Computed values

When GdYCuO4 (space group Cmcm) is calculated with DFT (r2SCAN) (remark: doubtful: the cell and its end members may not have kept one structure), the excess enthalpy over a mechanical mixture of I4/mmm Gd2CuO4 and I4/mmm Y2CuO4 is 1.325 meV/atom.